Relaxed structures from a DFT study of these cases:
- a layer of atomic F on the Ni/Si-terminated NiSi(010) surface; axes b < a < c, 10.4 F atoms/nm²
- subsurface interstitial F under the Ni/Si-terminated NiSi(010) surface; axes b < a < c
- inward diffusion of F at the Ni/Si-terminated NiSi(010) surface; axes b < a < c
- outward diffusion of F at the Ni/Si-terminated NiSi(010) surface; axes b < a < c
- the transition state for diffusion of F into the Ni/Si-terminated NiSi(010) surface; axes b < a < c

They can include metastable forms, forms that only their symmetry keeps from distorting, and reference structures, such as a clean host or a free molecule. Many lattices were held, and may come from another functional. Learned potentials proposed many of the starting structures, and made any amorphous part.

A slab (6 F, 28 Ni and 28 Si atoms), relaxed in rev-vdW-DF2 with the first 16 atoms held:
62
Lattice="7.6088 0 0 -0.6272 7.5829 0 0 0 23.6" pbc="T T F"
Ni 6.301 1.15 5.5
Ni 0.941 2.583 5.5
Si 3.208 2.787 5.5
Si 6.317 3.427 5.5
Ni 2.183 4.942 5.5
Ni 4.431 6.374 5.5
Si 6.699 6.578 5.5
Si 2.199 7.218 5.5
Si 4.782 0.365 7.181
Si 0.283 1.005 7.181
Ni 2.55 1.209 7.181
Ni 4.799 2.641 7.181
Si 0.664 4.156 7.181
Si 3.774 4.796 7.181
Ni 6.041 5 7.181
Ni 0.681 6.433 7.181
Si 3.195 2.789 8.835
Si 6.322 3.416 8.839
Si 6.686 6.58 8.835
Si 2.204 7.208 8.839
Ni 6.29 1.139 8.881
Ni 0.931 2.57 8.87
Ni 2.172 4.931 8.882
Ni 4.421 6.362 8.87
Si 4.758 0.358 10.533
Si 0.295 0.988 10.527
Ni 2.558 1.209 10.527
Ni 4.795 2.642 10.515
Si 0.64 4.149 10.533
Si 3.786 4.779 10.527
Ni 6.049 5.001 10.527
Ni 0.677 6.433 10.515
Ni 6.289 1.146 12.157
Ni 0.938 2.569 12.2
Si 3.215 2.761 12.236
Si 6.298 3.424 12.219
Ni 2.171 4.938 12.157
Ni 4.429 6.36 12.2
Si 6.706 6.553 12.236
Si 2.18 7.216 12.219
Si 4.745 0.395 13.827
Si 0.292 0.957 13.808
Si 0.627 4.186 13.827
Si 3.782 4.749 13.808
Ni 2.573 1.183 13.93
Ni 6.064 4.975 13.929
Ni 4.782 2.673 13.981
Ni 0.664 6.464 13.981
Ni 6.26 1.068 15.33
Ni 0.981 2.551 15.254
Ni 2.142 4.859 15.33
Ni 4.471 6.342 15.253
Si 6.426 3.305 15.533
Si 2.308 7.096 15.533
Si 3.29 2.616 15.784
Si 6.78 6.409 15.783
F 7.353 0.154 16.862
F 4 1.668 16.92
F 3.235 3.945 16.861
F -0.118 5.46 16.918
F 5.948 3.539 17.068
F 1.83 7.329 17.068

A slab (6 F, 28 Ni and 28 Si atoms), relaxed in rev-vdW-DF2 with the first 16 atoms held:
62
Lattice="7.6088 0 0 -0.6272 7.5829 0 0 0 23.6" pbc="T T F"
Ni 6.301 1.15 5.5
Ni 0.941 2.583 5.5
Si 3.208 2.787 5.5
Si 6.317 3.427 5.5
Ni 2.183 4.942 5.5
Ni 4.431 6.374 5.5
Si 6.699 6.578 5.5
Si 2.199 7.218 5.5
Si 4.782 0.365 7.181
Si 0.283 1.005 7.181
Ni 2.55 1.209 7.181
Ni 4.799 2.641 7.181
Si 0.664 4.156 7.181
Si 3.774 4.796 7.181
Ni 6.041 5 7.181
Ni 0.681 6.433 7.181
Si 3.201 2.792 8.843
Si 6.316 3.411 8.84
Si 6.689 6.58 8.835
Si 2.204 7.205 8.834
Ni 6.286 1.136 8.888
Ni 0.934 2.574 8.871
Ni 2.175 4.932 8.875
Ni 4.419 6.358 8.869
Si 4.74 0.34 10.536
Si 0.303 0.982 10.51
Ni 2.557 1.205 10.522
Ni 4.784 2.638 10.538
Si 0.661 4.166 10.529
Si 3.772 4.781 10.545
Ni 6.042 5.007 10.505
Ni 0.689 6.438 10.525
Ni 6.291 1.133 12.105
Ni 0.933 2.577 12.177
Si 3.192 2.739 12.247
Si 6.335 3.435 12.167
Ni 2.183 4.934 12.214
Ni 4.406 6.352 12.22
Si 6.69 6.577 12.21
Si 2.166 7.229 12.258
Si 4.724 0.385 13.84
Si 0.239 0.974 13.797
Ni 4.888 2.625 13.786
Si 0.61 4.209 13.808
Si 3.83 4.662 13.855
Ni 6.068 5.007 13.879
Ni 2.538 1.217 14.011
Ni 0.637 6.485 13.975
Ni 0.708 2.584 15.266
Ni 2.212 4.762 15.3
Ni 4.472 6.314 15.254
Ni 6.192 1.142 15.376
Si 6.262 3.427 15.528
Si 2.31 7.051 15.516
Si 6.793 6.41 15.762
Si 2.874 2.623 15.954
F 7.318 0.178 16.807
F 4.169 1.99 16.753
F -0.059 5.515 16.911
F 5.685 3.892 16.974
F 1.988 7.393 17.071
F 1.842 2.479 17.27

A slab (6 F, 28 Ni and 28 Si atoms), relaxed in rev-vdW-DF2 with the first 16 atoms held:
62
Lattice="7.6088 0 0 -0.6272 7.5829 0 0 0 23.6" pbc="T T F"
Ni 6.301 1.15 5.5
Ni 0.941 2.583 5.5
Si 3.208 2.787 5.5
Si 6.317 3.427 5.5
Ni 2.183 4.942 5.5
Ni 4.431 6.374 5.5
Si 6.699 6.578 5.5
Si 2.199 7.218 5.5
Si 4.782 0.365 7.181
Si 0.283 1.005 7.181
Ni 2.55 1.209 7.181
Ni 4.799 2.641 7.181
Si 0.664 4.156 7.181
Si 3.774 4.796 7.181
Ni 6.041 5 7.181
Ni 0.681 6.433 7.181
Si 3.199 2.789 8.837
Si 6.325 3.414 8.835
Si 6.691 6.583 8.841
Si 2.2 7.202 8.836
Ni 6.293 1.14 8.881
Ni 0.932 2.57 8.88
Ni 2.169 4.93 8.873
Ni 4.424 6.362 8.869
Si 4.757 0.361 10.52
Si 0.284 0.99 10.539
Ni 2.555 1.208 10.516
Ni 4.803 2.648 10.523
Si 0.641 4.165 10.531
Si 3.783 4.763 10.512
Ni 6.047 4.999 10.514
Ni 0.675 6.435 10.534
Ni 6.262 1.158 12.153
Ni 0.932 2.599 12.178
Si 3.216 2.763 12.219
Ni 2.215 4.913 12.18
Ni 4.423 6.334 12.162
Si 6.67 6.524 12.241
Si 2.201 7.199 12.194
Si 6.279 3.476 12.266
Si 0.321 0.93 13.696
Si 4.716 0.312 13.826
Si 0.595 4.243 13.786
Ni 0.694 6.493 13.846
Ni 2.585 1.176 13.893
Ni 4.811 2.602 13.925
Si 3.831 4.745 13.875
Ni 6.083 5.066 14.169
Ni 0.894 2.531 15.127
Ni 6.312 0.993 15.231
Ni 2.124 4.875 15.268
Ni 4.258 6.357 15.38
Si 3.1 2.823 15.514
Si 6.401 3.212 15.525
Si 2.164 7.144 15.539
Si 6.442 5.997 16.313
F 7.382 0.03 16.662
F 2.448 0.054 17.044
F 3.573 2.524 17.034
F 6.071 3.338 17.115
F 0.112 5.383 17.105
F 5.204 5.836 17.396

A slab (6 F, 28 Ni and 28 Si atoms), relaxed in rev-vdW-DF2 with the first 16 atoms held:
62
Lattice="7.6088 0 0 -0.6272 7.5829 0 0 0 23.6" pbc="T T F"
Ni 6.301 1.15 5.5
Ni 0.941 2.583 5.5
Si 3.208 2.787 5.5
Si 6.317 3.427 5.5
Ni 2.183 4.942 5.5
Ni 4.431 6.374 5.5
Si 6.699 6.578 5.5
Si 2.199 7.218 5.5
Si 4.782 0.365 7.181
Si 0.283 1.005 7.181
Ni 2.55 1.209 7.181
Ni 4.799 2.641 7.181
Si 0.664 4.156 7.181
Si 3.774 4.796 7.181
Ni 6.041 5 7.181
Ni 0.681 6.433 7.181
Si 3.183 2.792 8.821
Si 6.324 3.423 8.843
Si 2.189 7.203 8.843
Ni 6.295 1.135 8.888
Ni 0.923 2.573 8.865
Ni 2.163 4.934 8.869
Ni 4.43 6.364 8.864
Si 6.7 6.578 8.859
Si 4.739 0.342 10.524
Si 0.292 1.011 10.549
Ni 2.549 1.216 10.512
Ni 4.791 2.623 10.478
Si 0.651 4.171 10.532
Si 3.792 4.759 10.495
Ni 6.053 5.007 10.54
Ni 0.669 6.452 10.579
Ni 6.256 1.134 12.138
Ni 2.205 4.922 12.146
Ni 0.939 2.646 12.22
Si 3.224 2.79 12.194
Si 6.291 3.382 12.168
Ni 4.411 6.345 12.155
Si 2.18 7.199 12.217
Si 6.721 6.549 12.335
Si 0.386 0.959 13.667
Si 0.578 4.474 13.82
Ni 5.95 4.933 13.755
Si 4.733 0.325 13.854
Ni 2.62 1.189 13.896
Ni 4.775 2.639 13.908
Si 3.719 4.822 13.89
Ni 0.026 6.603 14.783
Ni 0.922 2.618 15.053
Ni 6.427 0.962 15.177
Si 6.433 3.272 15.39
Ni 2.071 4.935 15.371
Ni 4.34 6.379 15.411
Si 3.104 2.885 15.51
Si 2.149 7.184 15.592
F 6.109 3.833 16.871
Si 6.862 6.856 16.906
F 3.66 2.701 17.016
F 2.797 0.189 17.11
F 5.317 6.329 17.277
F 7.511 0.712 17.659
F 0.121 5.901 17.873

A slab (6 F, 28 Ni and 28 Si atoms), relaxed in rev-vdW-DF2 with the first 16 atoms held:
62
Lattice="7.6088 0 0 -0.6272 7.5829 0 0 0 23.6" pbc="T T F"
Ni 6.301 1.15 5.5
Ni 0.941 2.583 5.5
Si 3.208 2.787 5.5
Si 6.317 3.427 5.5
Ni 2.183 4.942 5.5
Ni 4.431 6.374 5.5
Si 6.699 6.578 5.5
Si 2.199 7.218 5.5
Si 4.782 0.365 7.181
Si 0.283 1.005 7.181
Ni 2.55 1.209 7.181
Ni 4.799 2.641 7.181
Si 0.664 4.156 7.181
Si 3.774 4.796 7.181
Ni 6.041 5 7.181
Ni 0.681 6.433 7.181
Si 3.194 2.793 8.837
Si 6.325 3.413 8.841
Si 6.687 6.588 8.831
Si 2.204 7.201 8.83
Ni 6.289 1.14 8.881
Ni 0.93 2.574 8.868
Ni 2.171 4.927 8.872
Ni 4.42 6.361 8.861
Si 4.751 0.358 10.526
Si 0.294 0.997 10.529
Ni 2.547 1.203 10.51
Ni 4.787 2.649 10.522
Si 3.765 4.803 10.549
Ni 6.045 5.004 10.503
Ni 0.684 6.432 10.508
Si 0.67 4.147 10.556
Ni 6.291 1.145 12.139
Si 3.172 2.776 12.17
Si 6.327 3.444 12.191
Ni 2.173 4.919 12.244
Ni 4.412 6.387 12.195
Si 6.697 6.584 12.181
Si 2.197 7.201 12.208
Ni 0.919 2.569 12.25
Ni 4.806 2.636 13.71
Si 0.251 0.928 13.84
Si 3.87 4.714 13.85
Ni 6.076 5.056 13.811
Si 4.803 0.414 13.884
Ni 2.573 1.183 13.873
Si 0.523 4.196 13.876
Ni 0.655 6.471 13.921
Ni 2.148 4.868 15.231
Ni 0.891 2.522 15.251
Ni 4.398 6.333 15.284
Si 3.138 2.832 15.427
Ni 6.381 1.039 15.463
Si 2.278 7.128 15.511
Si 6.625 6.514 15.562
F 3.902 2.527 16.82
F 2.582 0.108 16.999
Si 7.286 2.853 17.101
F 6.166 4.012 17.122
F -0.375 6.365 17.054
F 6.401 1.556 17.632
F 0.654 3.159 18.339

A slab (6 F, 28 Ni and 28 Si atoms), relaxed in rev-vdW-DF2 with the first 16 atoms held:
62
Lattice="7.6088 0 0 -0.6272 7.5829 0 0 0 23.6" pbc="T T F"
Ni 6.301 1.15 5.5
Ni 0.941 2.583 5.5
Si 3.208 2.787 5.5
Si 6.317 3.427 5.5
Ni 2.183 4.942 5.5
Ni 4.431 6.374 5.5
Si 6.699 6.578 5.5
Si 2.199 7.218 5.5
Si 4.782 0.365 7.181
Si 0.283 1.005 7.181
Ni 2.55 1.209 7.181
Ni 4.799 2.641 7.181
Si 0.664 4.156 7.181
Si 3.774 4.796 7.181
Ni 6.041 5 7.181
Ni 0.681 6.433 7.181
Si 3.202 2.793 8.847
Si 6.304 3.426 8.849
Si 6.679 6.579 8.838
Si 2.204 7.205 8.84
Ni 6.298 1.149 8.868
Ni 0.93 2.565 8.867
Ni 2.164 4.928 8.875
Ni 4.423 6.366 8.883
Si 4.777 0.416 10.503
Si 0.291 0.985 10.541
Ni 2.556 1.21 10.523
Si 0.596 4.132 10.505
Si 3.757 4.78 10.541
Ni 0.661 6.444 10.499
Ni 4.806 2.672 10.554
Ni 6.045 4.985 10.565
Ni 4.507 6.463 12.039
Ni 2.017 4.885 12.054
Ni 6.335 1.185 12.203
Ni 0.936 2.575 12.217
Si 2.232 7.185 12.194
Si 3.225 2.661 12.263
Si 6.766 6.479 12.288
Si 6.271 3.478 12.36
F 3.624 4.954 13.445
Si 0.395 0.885 13.761
Si 4.886 0.297 13.875
Si 0.737 4.151 13.883
Ni 2.674 1.09 13.997
Ni 0.78 6.42 14.046
Ni 4.819 2.568 14.056
Ni 6.228 4.983 14.197
Si 4.046 4.614 15.077
Ni 6.433 1.064 15.336
Ni 0.891 2.432 15.287
Si 2.544 6.903 15.514
Ni 4.856 6.543 15.571
Si 3.057 2.574 15.743
Si 6.447 3.264 15.669
Ni 1.897 4.671 15.729
Si -0.492 6.54 15.981
F 0.391 0.282 16.979
F 0.137 5.465 17.093
F 2.416 7.276 17.1
F 3.601 2.227 17.23
F 5.97 3.555 17.196

A slab (6 F, 28 Ni and 28 Si atoms), relaxed in rev-vdW-DF2 with the first 16 atoms held:
62
Lattice="7.6088 0 0 -0.6272 7.5829 0 0 0 23.6" pbc="T T F"
Ni 6.301 1.15 5.5
Ni 0.941 2.583 5.5
Si 3.208 2.787 5.5
Si 6.317 3.427 5.5
Ni 2.183 4.942 5.5
Ni 4.431 6.374 5.5
Si 6.699 6.578 5.5
Si 2.199 7.218 5.5
Si 4.782 0.365 7.181
Si 0.283 1.005 7.181
Ni 2.55 1.209 7.181
Ni 4.799 2.641 7.181
Si 0.664 4.156 7.181
Si 3.774 4.796 7.181
Ni 6.041 5 7.181
Ni 0.681 6.433 7.181
Si 3.179 2.796 8.832
Si 6.308 3.41 8.838
Ni 4.424 6.358 8.847
Si 6.701 6.577 8.834
Si 2.198 7.209 8.831
Ni 6.285 1.127 8.9
Ni 0.922 2.573 8.876
Ni 2.19 4.932 8.887
Si 4.698 0.291 10.534
Si 0.321 0.932 10.509
Ni 2.539 1.22 10.541
Ni 4.718 2.587 10.522
Ni 6.087 5.035 10.509
Ni 0.714 6.442 10.534
Si 0.726 4.167 10.555
Si 3.849 4.803 10.558
Si 6.373 3.248 11.855
Ni 6.276 1.024 12.042
Ni 2.275 5.016 12.155
Ni 0.884 2.557 12.256
Ni 4.359 6.437 12.307
Si 6.684 6.488 12.33
Si 2.111 7.299 12.298
Si 3.181 2.767 12.351
F 5.655 3.782 13.288
Si 0.831 4.348 13.681
Si 4.737 0.663 13.814
Si 0.078 0.969 13.901
Ni 2.412 1.256 14.064
Ni 0.654 6.643 14.059
Si 3.383 4.892 14.253
Ni 4.294 2.795 14.603
Ni 6.567 4.987 14.74
Ni 4.739 6.473 15.015
Ni 0.394 2.792 15.169
Ni 6.109 1.165 15.517
Si 2.562 7.114 15.522
Ni 1.569 4.996 15.663
Si 2.518 2.886 15.899
Si 5.937 3.354 16.131
Si 6.862 6.582 16.183
F 7.46 0.383 17.118
F 2.508 7.578 17.083
F 0.138 5.77 17.352
F 2.793 2.654 17.477
F 5.711 3.646 17.704

A slab (6 F, 28 Ni and 28 Si atoms), relaxed in rev-vdW-DF2 with the first 16 atoms held:
62
Lattice="7.6088 0 0 -0.6272 7.5829 0 0 0 23.6" pbc="T T F"
Ni 6.301 1.15 5.5
Ni 0.941 2.583 5.5
Si 3.208 2.787 5.5
Si 6.317 3.427 5.5
Ni 2.183 4.942 5.5
Ni 4.431 6.374 5.5
Si 6.699 6.578 5.5
Si 2.199 7.218 5.5
Si 4.782 0.365 7.181
Si 0.283 1.005 7.181
Ni 2.55 1.209 7.181
Ni 4.799 2.641 7.181
Si 0.664 4.156 7.181
Si 3.774 4.796 7.181
Ni 6.041 5 7.181
Ni 0.681 6.433 7.181
Si 3.201 2.776 8.839
Si 6.324 3.411 8.84
Si 6.687 6.582 8.842
Si 2.206 7.21 8.845
Ni 6.295 1.141 8.889
Ni 0.938 2.581 8.865
Ni 2.163 4.929 8.869
Ni 4.42 6.352 8.872
Si 4.752 0.334 10.535
Si 0.345 1.014 10.505
Ni 4.777 2.638 10.545
Si 3.755 4.721 10.504
Ni 6.057 4.985 10.5
Ni 0.686 6.444 10.532
Ni 2.579 1.221 10.551
Si 0.653 4.164 10.553
Ni 6.37 1.239 11.998
Ni 4.392 6.189 12.051
Ni 0.96 2.646 12.245
Ni 2.191 4.937 12.227
Si 6.685 6.6 12.213
Si 3.252 2.729 12.345
Si 6.225 3.487 12.269
Si 2.061 7.227 12.287
F 5.055 0.164 13.433
Si 0.173 1.093 13.824
Si 0.55 4.329 13.784
Si 3.781 4.85 13.906
Ni 2.465 1.215 14.044
Ni 6.01 5.091 14.009
Ni 0.486 6.596 14.126
Ni 4.801 2.788 14.155
Si 4.536 0.686 14.974
Ni 0.815 2.718 15.259
Ni 2.082 4.92 15.3
Ni 6.462 1.344 15.644
Si 3.012 2.909 15.64
Si 6.351 3.557 15.704
Ni 4.33 6.178 15.684
Si 2.047 7.087 15.742
Si 6.659 6.465 15.941
F -0.205 5.477 17.043
F 7.295 0.161 17.081
F 3.345 2.535 17.186
F 5.691 3.713 17.19
F 1.733 7.56 17.262

A slab (6 F, 28 Ni and 28 Si atoms), relaxed in rev-vdW-DF2 with the first 16 atoms held:
62
Lattice="7.6088 0 0 -0.6272 7.5829 0 0 0 23.6" pbc="T T F"
Ni 6.301 1.15 5.5
Ni 0.941 2.583 5.5
Si 3.208 2.787 5.5
Si 6.317 3.427 5.5
Ni 2.183 4.942 5.5
Ni 4.431 6.374 5.5
Si 6.699 6.578 5.5
Si 2.199 7.218 5.5
Si 4.782 0.365 7.181
Si 0.283 1.005 7.181
Ni 2.55 1.209 7.181
Ni 4.799 2.641 7.181
Si 0.664 4.156 7.181
Si 3.774 4.796 7.181
Ni 6.041 5 7.181
Ni 0.681 6.433 7.181
Si 3.184 2.793 8.831
Si 6.32 3.417 8.849
Si 6.681 6.584 8.842
Si 2.2 7.217 8.835
Ni 6.281 1.135 8.864
Ni 0.929 2.577 8.879
Ni 2.182 4.939 8.854
Ni 4.416 6.353 8.882
Si 4.719 0.336 10.521
Si 0.264 0.988 10.533
Ni 2.55 1.194 10.548
Ni 4.77 2.64 10.483
Si 0.685 4.211 10.513
Ni 6.045 5.009 10.54
Ni 0.705 6.457 10.504
Si 3.767 4.774 10.565
Ni 0.981 2.661 12.046
Ni 6.141 1.091 12.071
Si 6.315 3.377 12.143
Ni 4.435 6.373 12.234
Si 6.762 6.56 12.218
Si 3.239 2.713 12.273
Ni 2.249 4.929 12.27
Si 2.179 7.235 12.307
F 0.093 1.262 13.485
Ni 6.106 4.978 13.748
Si 4.845 0.372 13.919
Si 0.653 4.102 13.866
Si 3.882 4.754 13.912
Ni 0.781 6.335 13.934
Ni 4.842 2.638 13.964
Ni 2.681 1.096 14.18
Si 0.512 0.438 14.998
Ni 2.218 4.77 15.342
Si 6.397 3.472 15.536
Ni 4.53 6.382 15.476
Ni 6.17 1.191 15.649
Ni 0.903 2.589 15.562
Si 3.202 2.782 15.65
Si 2.333 6.957 15.683
F 5.924 4.358 16.837
F 3.773 2.45 17.142
F 1.879 7.39 17.19
Si 5.408 7.408 17.366
F 6.699 6.709 18.018
F 5.157 0.243 18.64

A slab (6 F, 28 Ni and 28 Si atoms), relaxed in rev-vdW-DF2 with the first 16 atoms held:
62
Lattice="7.6088 0 0 -0.6272 7.5829 0 0 0 23.6" pbc="T T F"
Ni 6.301 1.15 5.5
Ni 0.941 2.583 5.5
Si 3.208 2.787 5.5
Si 6.317 3.427 5.5
Ni 2.183 4.942 5.5
Ni 4.431 6.374 5.5
Si 6.699 6.578 5.5
Si 2.199 7.218 5.5
Si 4.782 0.365 7.181
Si 0.283 1.005 7.181
Ni 2.55 1.209 7.181
Ni 4.799 2.641 7.181
Si 0.664 4.156 7.181
Si 3.774 4.796 7.181
Ni 6.041 5 7.181
Ni 0.681 6.433 7.181
Si 3.201 2.786 8.834
Si 6.327 3.425 8.829
Si 6.682 6.586 8.84
Si 2.184 7.2 8.844
Ni 6.309 1.142 8.884
Ni 0.935 2.571 8.858
Ni 2.162 4.927 8.889
Ni 4.415 6.359 8.869
Si 4.81 0.359 10.528
Ni 2.588 1.221 10.528
Ni 4.823 2.646 10.496
Si 0.618 4.118 10.542
Si 3.797 4.727 10.514
Ni 6.033 5.018 10.526
Si 0.345 1.017 10.551
Ni 0.609 6.404 10.569
Si 2.248 7.053 11.937
Ni 6.328 1.229 12.106
Ni 2.194 4.82 12.128
Si 6.264 3.503 12.24
Ni 4.398 6.339 12.237
Ni 0.883 2.624 12.264
Si 3.207 2.698 12.287
Si 6.701 6.575 12.385
F 1.631 7.577 13.416
Si 4.971 0.455 13.722
Si 0.594 4.454 13.797
Si 3.716 4.747 13.901
Ni 4.821 2.746 13.962
Ni 5.978 5.014 14.006
Si -0.082 1.042 14.084
Ni 0.144 6.59 14.846
Ni 1.265 2.59 14.878
Ni 3.208 1.094 14.989
Ni 4.035 6.505 15.298
Si 6.737 3.262 15.442
Ni 2.087 4.922 15.392
Ni 5.757 1.2 15.616
Si 3.279 3.061 15.912
Si 6.095 6.694 16.349
Si 1.956 6.996 16.297
F 6.919 3.56 17.024
F 6.963 0.518 17.268
F 3.938 3.235 17.38
F 5.845 5.728 17.614
F 1.796 7.157 17.897

A slab (6 F, 28 Ni and 28 Si atoms), relaxed in rev-vdW-DF2 with the first 16 atoms held:
62
Lattice="7.6088 0 0 -0.6272 7.5829 0 0 0 23.6" pbc="T T F"
Ni 6.301 1.15 5.5
Ni 0.941 2.583 5.5
Si 3.208 2.787 5.5
Si 6.317 3.427 5.5
Ni 2.183 4.942 5.5
Ni 4.431 6.374 5.5
Si 6.699 6.578 5.5
Si 2.199 7.218 5.5
Si 4.782 0.365 7.181
Si 0.283 1.005 7.181
Ni 2.55 1.209 7.181
Ni 4.799 2.641 7.181
Si 0.664 4.156 7.181
Si 3.774 4.796 7.181
Ni 6.041 5 7.181
Ni 0.681 6.433 7.181
Si 6.312 3.347 8.803
Si 6.704 6.575 8.838
Si 2.251 7.245 8.821
Ni 6.267 1.104 8.918
Ni 0.938 2.567 8.853
Si 3.202 2.793 8.866
Ni 2.195 4.932 8.861
Ni 4.413 6.375 8.893
Ni 5.973 4.856 10.345
Ni 0.859 6.533 10.387
Si 0.644 4.181 10.493
Si 4.718 0.325 10.638
Si 0.257 1.117 10.574
Ni 2.531 1.245 10.589
Ni 4.715 2.633 10.598
Si 3.728 4.85 10.608
F 6.873 6.249 11.654
Ni 6.189 1.255 12.242
Ni 2.085 4.972 12.245
Ni 0.852 2.695 12.274
Si 3.142 2.801 12.312
Si 6.156 3.524 12.302
Si 1.979 7.286 12.393
Ni 4.136 6.42 12.453
Si 6.219 6.805 13.107
Si 0.212 1.192 13.917
Si 0.513 4.37 13.911
Si 4.548 0.477 14.04
Si 3.623 4.749 13.993
Ni 2.448 1.304 14.105
Ni 4.672 2.699 14.102
Ni 5.892 4.911 14.187
Ni 0.492 6.634 14.373
Ni 0.723 2.733 15.399
Ni 4.359 6.378 15.406
Ni 6.174 1.109 15.455
Ni 2.028 4.937 15.485
Si 2.965 2.885 15.731
Si 6.195 3.319 15.804
Si 2.227 7.193 15.768
Si 6.631 6.437 16.129
F 7.214 0.248 17.099
F 2.592 0.046 17.307
F 3.341 2.585 17.275
F 5.723 3.544 17.336
F -0.319 5.524 17.308

A slab (6 F, 28 Ni and 28 Si atoms), relaxed in rev-vdW-DF2 with the first 16 atoms held:
62
Lattice="7.6088 0 0 -0.6272 7.5829 0 0 0 23.6" pbc="T T F"
Ni 6.301 1.15 5.5
Ni 0.941 2.583 5.5
Si 3.208 2.787 5.5
Si 6.317 3.427 5.5
Ni 2.183 4.942 5.5
Ni 4.431 6.374 5.5
Si 6.699 6.578 5.5
Si 2.199 7.218 5.5
Si 4.782 0.365 7.181
Si 0.283 1.005 7.181
Ni 2.55 1.209 7.181
Ni 4.799 2.641 7.181
Si 0.664 4.156 7.181
Si 3.774 4.796 7.181
Ni 6.041 5 7.181
Ni 0.681 6.433 7.181
Si 3.212 2.784 8.831
Si 6.372 3.459 8.821
Ni 4.429 6.351 8.849
Si 2.195 7.13 8.799
Ni 6.314 1.139 8.864
Ni 0.923 2.589 8.9
Ni 2.148 4.894 8.918
Si 6.696 6.583 8.868
Ni 2.479 1.051 10.336
Ni 4.978 2.74 10.367
Si 4.757 0.361 10.496
Si 0.233 1.069 10.611
Si 0.613 4.137 10.647
Si 3.743 4.914 10.587
Ni 6.018 5.045 10.593
Ni 0.595 6.432 10.619
F 3.386 2.424 11.613
Ni 6.172 1.2 12.221
Ni 2.092 5.042 12.3
Ni 4.335 6.463 12.313
Si 6.624 6.608 12.329
Si 2.039 7.312 12.324
Ni 0.645 2.648 12.446
Si 6.101 3.52 12.37
Si 2.756 3 13.057
Si 4.65 0.486 13.979
Si 0.068 0.974 13.958
Si 0.441 4.34 13.986
Si 3.748 4.935 14.005
Ni 5.96 5.123 14.119
Ni 2.389 1.144 14.181
Ni 4.709 2.744 14.236
Ni 0.52 6.561 14.178
Ni 0.753 2.638 15.332
Ni 2.077 4.878 15.447
Ni 4.368 6.465 15.497
Ni 6.117 1.156 15.558
Si 2.987 2.81 15.843
Si 6.27 3.423 15.769
Si 2.206 7.12 15.759
Si 6.677 6.535 15.998
F 7.333 0.305 17.045
F -0.244 5.586 17.143
F 5.773 3.694 17.289
F 1.876 7.491 17.304
F 3.409 2.445 17.361

A slab (6 F, 28 Ni and 28 Si atoms), relaxed in rev-vdW-DF2 with the first 16 atoms held:
62
Lattice="7.6088 0 0 -0.6272 7.5829 0 0 0 23.6" pbc="T T F"
Ni 6.301 1.15 5.5
Ni 0.941 2.583 5.5
Si 3.208 2.787 5.5
Si 6.317 3.427 5.5
Ni 2.183 4.942 5.5
Ni 4.431 6.374 5.5
Si 6.699 6.578 5.5
Si 2.199 7.218 5.5
Si 4.782 0.365 7.181
Si 0.283 1.005 7.181
Ni 2.55 1.209 7.181
Ni 4.799 2.641 7.181
Si 0.664 4.156 7.181
Si 3.774 4.796 7.181
Ni 6.041 5 7.181
Ni 0.681 6.433 7.181
Si 3.17 2.793 8.826
Si 6.315 3.405 8.813
Si 6.708 6.593 8.83
Si 2.192 7.211 8.834
Ni 6.289 1.124 8.917
Ni 0.92 2.574 8.881
Ni 2.188 4.937 8.876
Ni 4.421 6.36 8.855
Si 4.677 0.269 10.549
Si 0.339 0.946 10.529
Ni 4.709 2.569 10.494
Ni 6.075 5.048 10.457
Ni 2.547 1.212 10.563
Si 0.775 4.198 10.563
Si 3.818 4.788 10.571
Ni 0.719 6.45 10.556
Si 6.452 3.203 11.688
Ni 6.263 1.009 12.02
Ni 0.958 2.654 12.283
Si 3.24 2.759 12.334
Ni 2.26 4.974 12.258
Ni 4.385 6.372 12.31
Si 6.699 6.506 12.31
Si 2.124 7.26 12.337
F 5.85 3.678 13.179
Si 0.121 1.061 13.821
Si 4.743 0.478 13.892
Si 0.691 4.431 13.858
Ni 2.444 1.271 14.03
Si 3.717 4.918 14.17
Ni 0.581 6.676 14.178
Ni 4.462 2.696 14.411
Ni 6.053 5.418 14.439
Ni 0.596 2.755 15.23
Ni 6.182 1.201 15.466
Ni 1.978 5.061 15.561
Ni 4.279 6.581 15.555
Si 2.202 7.347 15.716
Si 2.781 2.946 15.802
Si 6.091 3.491 15.859
Si 6.994 6.404 16.131
F 7.234 0.168 17.043
F 2.433 0.222 17.232
F 3.131 2.742 17.372
F 5.746 3.717 17.43
F 0.068 5.562 17.354

A slab (6 F, 28 Ni and 28 Si atoms), relaxed in rev-vdW-DF2 with the first 16 atoms held:
62
Lattice="7.6088 0 0 -0.6272 7.5829 0 0 0 23.6" pbc="T T F"
Ni 6.301 1.15 5.5
Ni 0.941 2.583 5.5
Si 3.208 2.787 5.5
Si 6.317 3.427 5.5
Ni 2.183 4.942 5.5
Ni 4.431 6.374 5.5
Si 6.699 6.578 5.5
Si 2.199 7.218 5.5
Si 4.782 0.365 7.181
Si 0.283 1.005 7.181
Ni 2.55 1.209 7.181
Ni 4.799 2.641 7.181
Si 0.664 4.156 7.181
Si 3.774 4.796 7.181
Ni 6.041 5 7.181
Ni 0.681 6.433 7.181
Si 3.194 2.793 8.84
Si 6.328 3.415 8.834
Si 6.683 6.585 8.828
Si 2.204 7.206 8.836
Ni 6.289 1.139 8.878
Ni 0.933 2.574 8.875
Ni 2.174 4.93 8.877
Ni 4.419 6.358 8.859
Si 4.751 0.335 10.531
Si 0.298 0.987 10.519
Ni 2.554 1.207 10.53
Ni 4.79 2.638 10.507
Si 0.667 4.166 10.542
Si 3.783 4.793 10.541
Ni 6.05 5.01 10.5
Ni 0.68 6.434 10.511
Ni 6.28 1.137 12.101
Ni 0.939 2.601 12.202
Si 3.229 2.758 12.231
Si 6.31 3.437 12.168
Ni 2.211 4.934 12.235
Ni 4.41 6.352 12.239
Si 6.687 6.572 12.223
Si 2.17 7.192 12.201
Si 4.687 0.412 13.844
Si 0.23 1.004 13.778
Ni 2.524 1.192 13.796
Ni 4.906 2.638 13.811
Si 0.586 4.255 13.757
Si 3.863 4.644 13.867
Ni 6.081 4.988 13.954
Ni 0.59 6.536 14.013
Ni 0.953 2.643 15.208
Ni 2.158 4.937 15.2
Ni 6.204 1.086 15.331
Ni 4.42 6.324 15.266
Si 6.37 3.307 15.54
Si 2.28 7.17 15.507
Si 6.721 6.451 15.814
F 7.351 0.258 16.827
Si 2.28 3.528 16.879
F 2.578 0.126 17
F -0.24 5.554 17.011
F 5.856 3.573 17.052
F 3.503 2.572 17.276
F 1.685 3.959 18.304
